Relaxed structures from a DFT study of the aqueous equilibrium [Ti(C6H5O2)(OH)(H2O)4]²⁺ ⇌ [Ti(C6H4O2)(OH)(H2O)4]⁺ + H⁺; ligand, in any protonation state: catecholate

They can include metastable forms and fragments. Learned potentials proposed many of the starting structures.

A dissolved species (6 C, 13 H, 7 O and 1 Ti atoms, charge +1, singlet), relaxed in B3LYP-D4 in a continuum of water:
27
pbc="F F F"
Ti 0.59 -1.519 1.116
O -0.558 -0.739 -0.039
C -1.117 0.201 -0.819
C -2.38 -0.023 -1.385
C -2.975 0.941 -2.203
C -2.309 2.143 -2.462
C -1.05 2.379 -1.902
C -0.452 1.419 -1.085
O 0.781 1.618 -0.51
H -2.882 -0.968 -1.169
H -3.959 0.75 -2.636
H -2.765 2.903 -3.1
H -0.516 3.314 -2.092
O 0.796 0.478 2.018
O 2.308 -1.901 2.374
O 0.843 -3.136 0.314
O -0.463 -1.998 2.537
O 2.271 -0.686 -0.073
H 3.127 -1.425 2.155
H 0.848 1.168 1.322
H -0.941 -1.331 3.057
H 1.428 -3.82 0.679
H 1.986 0.173 -0.453
H 2.515 -1.248 -0.826
H 1.544 0.63 2.617
H 1.147 2.481 -0.767
H 2.18 -1.807 3.333

A dissolved species (6 C, 11 H, 6 O and 1 Ti atoms, charge +1, singlet), relaxed in B3LYP-D4 in a continuum of water:
24
pbc="F F F"
Ti -1.774 0.592 0.825
O -0.089 1.406 0.549
C 1.026 0.886 -0.005
C 2.213 1.616 -0.133
C 3.338 1.022 -0.717
C 3.284 -0.298 -1.176
C 2.101 -1.04 -1.055
C 0.986 -0.445 -0.473
O -0.225 -1.065 -0.297
H 2.239 2.646 0.23
H 4.262 1.598 -0.814
H 4.163 -0.759 -1.632
H 2.039 -2.073 -1.407
O -1.049 -0.387 2.556
O -2.715 1.735 1.515
O -3.108 -1.069 0.748
O -2.324 0.91 -1.195
H -0.238 -1.976 -0.63
H -1.691 -0.708 3.212
H -0.407 -1.105 2.421
H -2.793 -1.89 0.332
H -4.003 -0.912 0.403
H -1.969 0.285 -1.849
H -3.264 1.034 -1.409

A dissolved species (6 C, 11 H, 6 O and 1 Ti atoms, charge +1, singlet), relaxed in B3LYP-D4 in a continuum of water:
24
pbc="F F F"
Ti 0.442 -1.505 -0.297
O 0.049 -0.05 -1.42
C -0.332 1.111 -0.846
C -0.651 2.29 -1.518
C -1.028 3.406 -0.756
C -1.083 3.334 0.643
C -0.762 2.147 1.32
C -0.386 1.034 0.567
O -0.046 -0.176 1.04
H -0.603 2.331 -2.609
H -1.282 4.341 -1.262
H -1.379 4.214 1.218
H -0.803 2.084 2.409
O 2.446 -0.942 -0.036
O 0.74 -2.766 1.39
O 0.883 -2.673 -1.575
O -1.53 -2.206 -0.245
H 2.664 -0.391 0.735
H 3.146 -1.611 -0.118
H 1.448 -3.432 1.357
H 0.779 -2.36 2.272
H 1.085 -3.133 -2.401
H -2.11 -1.885 0.466
H -1.688 -3.161 -0.333

A dissolved species (6 C, 13 H, 7 O and 1 Ti atoms, charge +1, singlet), relaxed in B3LYP-D4 in a continuum of water:
27
pbc="F F F"
Ti 0.398 0.142 -1.144
O 0.949 0.605 0.642
C 0.078 0.45 1.651
C 0.298 0.743 2.997
C -0.749 0.506 3.903
C -1.977 -0.011 3.467
C -2.196 -0.308 2.112
C -1.156 -0.07 1.214
O -1.173 -0.285 -0.112
H 1.259 1.145 3.326
H -0.601 0.729 4.962
H -2.777 -0.187 4.189
H -3.149 -0.711 1.761
O 2.57 0.392 -1.155
O -0.012 1.82 -1.74
O 1.265 0.001 -3.271
O -1.081 -0.834 -2.471
O 1.085 -1.918 -1.04
H 2.91 0.94 -0.429
H 2.943 0.726 -1.987
H -0.416 2.455 -1.126
H 0.826 0.579 -3.918
H 1.266 -0.885 -3.668
H -1.209 -0.501 -3.373
H -1.954 -0.839 -2.043
H 2.023 -2.091 -1.22
H 0.58 -2.591 -1.525

A dissolved species with 12 outer waters (6 C, 37 H, 19 O and 1 Ti atoms, charge +1, singlet), relaxed in B3LYP-D4 in a continuum of water:
63
pbc="F F F"
Ti -1.06 -1.07 -0.496
O -2.271 -0.141 -1.504
C -2.753 0.787 -2.347
C -4.037 0.636 -2.891
C -4.56 1.594 -3.764
C -3.799 2.717 -4.102
C -2.516 2.88 -3.569
C -1.987 1.927 -2.696
O -0.74 2.043 -2.155
H -4.614 -0.248 -2.612
H -5.562 1.459 -4.177
H -4.199 3.472 -4.784
H -1.909 3.751 -3.827
O -0.432 1.187 0.38
O 0.767 -1.413 0.591
O -1.214 -2.729 -1.08
O -2.004 -1.219 1.111
O 0.359 -0.465 -1.965
H 1.436 -0.703 0.413
H -0.636 1.717 -0.423
H -2.159 -0.427 1.649
H -0.717 -3.595 -0.875
H 0.277 0.484 -2.197
H 1.313 -0.757 -2.028
H 0.545 1.19 0.42
H -0.286 2.923 -2.329
H 0.655 -1.364 1.589
O 0.086 -4.92 -0.592
H -0.16 -5.18 0.333
H 1 -4.563 -0.521
O 1.454 2.725 3.843
H 1.557 3.499 3.268
H 0.585 2.329 3.59
O 2.398 0.779 0.445
H 2.759 0.72 1.37
H 3.139 0.598 -0.154
O 0.688 -1.007 3.213
H 1.576 -0.594 3.291
H 0.069 -0.244 3.271
O 2.962 0.613 3.072
H 3.84 0.584 3.48
H 2.521 1.438 3.408
O 2.813 -1.435 -2.247
H 3.545 -0.851 -1.997
H 2.835 -2.176 -1.596
O -0.702 -5.517 1.946
H -0.877 -4.628 2.355
H -0.015 -5.92 2.497
O 2.155 3.6 -0.017
H 1.728 3.945 0.782
H 2.242 2.635 0.144
O -1.262 -3.071 2.986
H -1.607 -2.478 2.274
H -0.466 -2.592 3.285
O 0.659 4.242 -2.23
H 1.264 4.348 -2.98
H 1.236 4.032 -1.452
O -0.804 1.352 3.075
H -1.697 1.551 3.394
H -0.838 1.416 2.091
O 2.425 -3.418 -0.355
H 1.867 -2.772 0.137
H 3.131 -3.674 0.258

A dissolved species with 12 outer waters (6 C, 37 H, 19 O and 1 Ti atoms, charge +1, singlet), relaxed in B3LYP-D4 in a continuum of water:
63
pbc="F F F"
Ti -0.252 -1.537 -0.484
O -1.025 -0.895 -2.068
C -2.037 -0.048 -2.346
C -3.356 -0.51 -2.451
C -4.405 0.373 -2.73
C -4.142 1.734 -2.907
C -2.829 2.212 -2.809
C -1.78 1.331 -2.532
O -0.484 1.754 -2.4
H -3.543 -1.576 -2.305
H -5.426 -0.007 -2.807
H -4.954 2.432 -3.124
H -2.607 3.272 -2.949
O -0.057 0.52 -0.04
O 0.905 -1.616 1.366
O 0.066 -3.279 -0.887
O -1.748 -1.706 0.509
O 1.784 -1.158 -1.332
H 1.781 -1.161 1.301
H -0.036 1.122 -0.816
H -2.164 -0.969 1.025
H 0.913 -3.621 -1.256
H 1.779 -0.579 -2.147
H 2.227 -2.006 -1.585
H 0.456 0.932 0.699
H -0.391 2.756 -2.35
H 0.441 -1.146 2.117
O -2.423 2.787 0.647
H -2.631 2.563 -0.275
H -2.479 1.93 1.135
O 0.173 -0.604 5.891
H 0.977 -1.123 6.054
H 0.269 0.177 6.459
O 3.82 -4.61 0.508
H 3.076 -4.464 1.147
H 4.541 -4.044 0.825
O -0.067 4.312 -2.026
H 0.792 4.582 -2.387
H 0.057 4.282 -1.044
O -2.567 0.393 2.032
H -1.766 0.279 2.608
H -3.334 0.298 2.617
O 3.135 -0.098 0.818
H 2.86 -0.365 -0.089
H 4.046 -0.412 0.921
O 0.043 3.943 0.695
H -0.861 3.527 0.731
H -0.03 4.759 1.214
O -0.194 -0.052 3.232
H 0.368 0.706 2.959
H -0.031 -0.21 4.193
O 1.327 1.806 1.887
H 2.187 1.513 1.528
H 1.087 2.675 1.491
O 1.65 0.403 -3.487
H 2.387 1.026 -3.58
H 0.883 0.949 -3.199
O 2.646 -3.69 -1.733
H 3 -4.105 -2.533
H 3.162 -4.053 -0.963
O 1.638 -4.207 2.098
H 1.809 -4.198 3.052
H 1.334 -3.296 1.883

A dissolved species with 12 outer waters (6 C, 37 H, 19 O and 1 Ti atoms, charge +1, singlet), relaxed in B3LYP-D4 in a continuum of water:
63
pbc="F F F"
Ti -1.002 -0.136 -0.035
O -0.282 0.044 1.792
C -1.152 -0.006 2.825
C -0.82 0.044 4.177
C -1.86 -0.02 5.12
C -3.193 -0.132 4.706
C -3.523 -0.186 3.341
C -2.49 -0.123 2.404
O -2.622 -0.166 1.072
H 0.225 0.131 4.484
H -1.622 0.018 6.186
H -3.99 -0.18 5.452
H -4.56 -0.275 3.01
O 1.23 0.186 -0.186
O -1.154 1.565 -0.583
O -0.271 -0.658 -2.135
O -2.632 -0.881 -1.219
O -0.655 -2.208 0.262
H 1.624 0.66 0.584
H 1.481 0.701 -0.99
H -0.567 2.388 -0.565
H 0.35 0.037 -2.465
H 0.239 -1.502 -2.229
H -2.701 -0.709 -2.191
H -3.49 -0.696 -0.805
H -0.02 -2.517 0.932
H -0.804 -2.943 -0.402
O 2.707 -2.128 -0.288
H 3.654 -1.94 -0.37
H 2.257 -1.249 -0.314
O 1.274 -2.904 -2.474
H 1.926 -2.739 -1.748
H 1.781 -2.951 -3.298
O 0.125 3.416 -3.426
H -0.801 3.056 -3.433
H 0.226 3.954 -4.225
O 2.07 1.471 2.149
H 1.155 1.153 2.291
H 2.635 0.845 2.663
O 3.382 -0.471 3.606
H 4.281 -0.704 3.329
H 2.805 -1.173 3.224
O 1.574 1.263 -2.654
H 1.14 2.078 -3.013
H 2.306 1.048 -3.251
O 1.525 -2.092 2.283
H 2.056 -2.202 1.465
H 1.009 -1.271 2.131
O 2.782 3.393 0.327
H 3.338 2.953 -0.334
H 2.593 2.699 1.002
O -2.312 2.3 -3.019
H -2.02 2.012 -2.124
H -2.433 1.457 -3.501
O -2.393 -0.386 -3.875
H -1.473 -0.614 -3.626
H -2.659 -1.013 -4.565
O 0.248 3.764 -0.667
H 1.178 3.645 -0.349
H 0.311 3.839 -1.643
O -0.982 -4.088 -1.567
H -0.867 -4.991 -1.231
H -0.135 -3.864 -2.019

A dissolved species with 12 outer waters (6 C, 37 H, 19 O and 1 Ti atoms, charge +1, singlet), relaxed in B3LYP-D4 in a continuum of water:
63
pbc="F F F"
Ti 0.507 0.351 0.429
O 1.197 0.623 2.252
C 0.328 0.595 3.269
C 0.606 0.893 4.604
C -0.445 0.835 5.533
C -1.741 0.49 5.131
C -2.019 0.183 3.788
C -0.971 0.231 2.868
O -1.049 -0.038 1.549
H 1.619 1.171 4.905
H -0.247 1.069 6.582
H -2.55 0.46 5.865
H -3.029 -0.078 3.466
O 2.644 0.825 0.369
O 0.056 2.094 0.062
O 1.306 0.123 -1.616
O -1.157 -0.279 -0.885
O 1.063 -1.71 0.502
H 2.894 1.198 1.23
H 3.006 1.436 -0.342
H -0.827 2.409 0.401
H 1.165 0.846 -2.272
H 1.167 -0.721 -2.11
H -1.141 0.013 -1.838
H -2.041 0.009 -0.553
H 2.028 -1.892 0.317
H 0.519 -2.326 -0.054
O 1.091 -2.225 -3.007
H 0.72 -2.181 -3.901
H 0.425 -2.7 -2.456
O 1.244 3.861 -1.541
H 0.97 4.776 -1.385
H 0.758 3.29 -0.884
O 3.641 2.555 -1.373
H 2.862 3.149 -1.498
H 3.801 2.163 -2.246
O 3.786 -2.62 -2.562
H 4.264 -2.018 -3.153
H 2.835 -2.511 -2.799
O -3.152 -1.869 1.297
H -3.474 -1.955 2.208
H -2.324 -1.339 1.371
O -0.675 -2.981 -1.117
H -1.332 -3.595 -0.706
H -1.086 -2.088 -1.074
O 3.683 -1.826 0.066
H 3.615 -0.851 0.09
H 3.792 -2.061 -0.888
O -2.408 2.782 0.964
H -2.379 2.702 1.93
H -2.924 1.999 0.666
O -3.678 0.51 -0.047
H -3.819 -0.32 0.459
H -4.38 0.546 -0.714
O -1.398 0.532 -3.431
H -1.31 -0.204 -4.055
H -0.62 1.11 -3.605
O 0.87 2.071 -3.522
H 0.984 2.875 -2.959
H 1.533 2.13 -4.226
O -2.588 -4.36 0.258
H -2.87 -3.502 0.66
H -3.346 -4.654 -0.271
